DFT results

## a-Al₂O₃ with a surface OH coverage of 7.2 per nm², reaction O-H* + AlMe2(OiPr) → O-AlMe2* + iPrOH (AlMe2(OiPr) = isopropoxodimethylaluminium) at a full inhibitor layer of bis(dimethylamino)dimethylsilane (bound by SiMe2(NMe2)2 + H* → SiC4H12N* + C2H7N; 1.8 per nm²), 1.11 nm² supercell, gas pressure 10 Pa
transition-state theory on optB88-vdW//r²SCAN+rVV10 results
remark: not checked against measurements; one patch of a glass that a learned potential made; the slab has a lower form; with estimated vibrations
log10(k/s⁻¹) from the adsorbed state at 250 °C: 0.4

## amorphous SiO2 with 4.1 OH per nm², reaction O-H* + Ru(dmbd)(CO)3 → O-Ru(CO)3(dmbd·H)* (Ru(dmbd)(CO)3 = tricarbonyl(2,3-dimethylbutadiene)ruthenium) at a full inhibitor layer of trimethoxy(propyl)silane (bound by Si(nPr)(OMe)3 + H* → SiC5H13O2* + CH4O; 2.8 per nm²), less one molecule per cell,, 1.45 nm² cell, gas at 10 Pa
transition-state theory on optB88-vdW//r²SCAN+rVV10 results
remark: not checked against measurements; an unconfirmed saddle; one patch of a glass that a learned potential made; the slab has a lower form; with estimated vibrations
log10(k/s⁻¹) from the adsorbed state at 250 °C: -8.5

## β-phase Si₃N₄ (0001) facet with areal densities [Cl] = 6.0 nm⁻² and [NH] = 6.0 nm⁻², reaction aniline → NHPh* + H* (by N-H scission, opening one of the surface's Si-N bonds), 1.50 nm² supercell, gas pressure 10 Pa
transition-state theory on rev-vdW-DF2//r²SCAN+rVV10 results
remark: this method missed its lab check on sticking probabilities; a higher saddle may lie on the way; with estimated vibrations
log10(k/s⁻¹) from the adsorbed state at 250 °C: -15.2

## amorphous HfO2 with 6.7 OH per nm², reaction [C5H7O2]* + Hf(NMe2)4 → NMe2* + [C5H7O2]Hf(NMe2)3* (Hf(NMe2)4 = tetrakis(dimethylamido)hafnium) at a full inhibitor layer of acetylacetone (enol) (bound by Hacac + OH* → C5H7O2* + H2O; 3.3 per nm²), less one molecule per cell,, 1.19 nm² cell, gas at 10 Pa
transition-state theory on optB88-vdW//r²SCAN+rVV10 results
remark: not checked against measurements; from a constrained structure, not a true saddle; one patch of a glass that a learned potential made; the constraint may raise the top; with estimated vibrations
log10(k/s⁻¹) from the adsorbed state at 250 °C: -10.0

## W (110), bare, reaction HfCp(NMe2)3 → C11H22HfN3* + H* (by C-H scission; HfCp(NMe2)3 = (cyclopentadienyl)tris(dimethylamido)hafnium) at a full inhibitor layer of octylphosphonic acid (bound by OctPO3H2 → PC8H18O3* + ½ H2; 5.4 per nm²), less one molecule per cell,, 1.48 nm² supercell, gas pressure 10 Pa
transition-state theory on optB88-vdW//r²SCAN+rVV10 results
remark: not checked against measurements; a surface atom is drawn up, over an unknown barrier; from a constrained structure, not a true saddle; the reference layer relaxed to a lower form; with estimated vibrations
log10(k/s⁻¹) from the adsorbed state at 250 °C: -71.7

## Ru (0001), bare, reaction Ru(dmbd)(CO)3 → Ru(dmbd)(CO)2* + CO* (Ru(dmbd)(CO)3 = tricarbonyl(2,3-dimethylbutadiene)ruthenium) at a full inhibitor layer of acetic acid (bound by AcOH → C2H3O2* + ½ H2; 7.6 per nm²), 1.57 nm² supercell, gas pressure 10 Pa
transition-state theory on optB88-vdW//r²SCAN+rVV10 results
remark: not checked against measurements; a surface atom is drawn up, over an unknown barrier; from a constrained structure, not a true saddle; other bonds change too; the inhibitors move aside, over an unknown barrier; the top may be a constrained point on the way into the layer; with estimated vibrations
log10(k/s⁻¹) from the adsorbed state at 250 °C: -37.5

## Cu₂O(100) with 5.6×10¹⁴ cm⁻² bridging OH (copper native oxide model), reaction WCl5 → WCl4* + Cl* (with one of the surface's O pulled off it and onto the W, so that the unit has no bond to the surface), 1.43 nm² supercell, gas pressure 10 Pa
transition-state theory on rev-vdW-DF2//r²SCAN+rVV10 results
remark: this method missed its lab check on sticking probabilities; a lower path may exist; a lower, reacted state exists; an electron probably moves on adsorption; includes a rearrangement of the surface
log10(k/s⁻¹) from the adsorbed state at 250 °C: 10.5

## Cu (111), bare, reaction HfCp(NMe2)3 → Hf(C5H5)(NMe2)2* + NMe2* (HfCp(NMe2)3 = (cyclopentadienyl)tris(dimethylamido)hafnium) at a full inhibitor layer of pyrrole (bound by pyrrole → C4H4N* + ½ H2; 4.0 per nm²), 1.48 nm² supercell, gas pressure 10 Pa
transition-state theory on rev-vdW-DF2//r²SCAN+rVV10 results
remark: not checked against measurements; an unconfirmed saddle; the inhibitors move aside, over an unknown barrier; with estimated vibrations
log10(k/s⁻¹) from the adsorbed state at 250 °C: -4.5

## a-TiO₂ with a surface OH coverage of 4.1 per nm², reaction O-[C3H9Si]* + HfCl4 → O-HfCl3* + [C3H9Si]Cl at a full inhibitor layer of (dimethylamino)trimethylsilane (bound by SiMe3(NMe2) + H* → SiC3H9* + C2H7N; 3.4 per nm²), less one molecule per cell,, 1.46 nm² supercell, gas pressure 10 Pa
transition-state theory on optB88-vdW//r²SCAN+rVV10 results
remark: not checked against measurements; one patch of a glass that a learned potential made; with estimated vibrations
log10(k/s⁻¹) from the adsorbed state at 250 °C: -2.6

## clean TiN(100), reaction MoO2Cl2 → MoO2Cl* + Cl* at a full inhibitor layer of butyltrihydroxysilane (bound by Si(nBu)(OH)3 → SiC4H11O3* + ½ H2; 5.6 per nm²), 1.78 nm² supercell, gas pressure 10 Pa
transition-state theory on optB88-vdW//r²SCAN+rVV10 results
remark: not checked against measurements; from a constrained structure, not a true saddle; its electronic state is in doubt; with estimated vibrations
log10(k/s⁻¹) from the adsorbed state at 400 °C: -32.0

## Mo (110), bare, reaction MoO2Cl2 → MoOCl2* + O* at a full inhibitor layer of ethanol (bound by EtOH → C2H5O* + ½ H2; 5.9 per nm²), 1.54 nm² supercell, gas pressure 10 Pa
transition-state theory on rev-vdW-DF2//r²SCAN+rVV10 results
remark: not checked against measurements; from a constrained structure, not a true saddle; the adsorbed precursor is ionized, so this holds only at about one per cell; the inhibitors move aside, over an unknown barrier; the rate leaves out the wait in a deeper state, so may be far too fast; the top may be a constrained point on the way into the layer; with estimated vibrations
log10(k/s⁻¹) from the adsorbed state at 400 °C: 8.8

## hydroxylated monoclinic ZrO₂(-111) facet bearing 4.5 bridging OH groups per square nanometer, reaction [C5H7O2]* + Ru(tmm)(CO)3 → [C5H7O2]Ru(tmm)(CO)2* + CO (Ru(tmm)(CO)3 = tricarbonyl(trimethylenemethane)ruthenium) at a full inhibitor layer of acetylacetone (enol) (bound by Hacac + OH* → C5H7O2* + H2O; 3.0 per nm²), 1.33 nm² supercell, gas pressure 10 Pa
transition-state theory on optB88-vdW//r²SCAN+rVV10 results
remark: not checked against measurements; from a constrained structure, not a true saddle; with estimated vibrations
log10(k/s⁻¹) from the adsorbed state at 250 °C: -34.6

## Co native oxide surface model: wurtzite CoO(0001), 5.7 OH/nm², all bridging, reaction [C5H7O2]* + Hf(NMe2)4 → NMe2* + [C5H7O2]Hf(NMe2)3* (Hf(NMe2)4 = tetrakis(dimethylamido)hafnium) at a full inhibitor layer of acetylacetone (enol) (bound by Hacac + OH* → C5H7O2* + H2O; 2.8 per nm²), 1.40 nm² supercell, gas pressure 10 Pa
transition-state theory on rev-vdW-DF2//r²SCAN+rVV10 results
remark: not checked against measurements; a higher saddle may lie on the way; an unconfirmed saddle; other bonds change too; this method nearly closes the oxide's gap; with estimated vibrations
log10(k/s⁻¹) from the adsorbed state at 250 °C: -22.8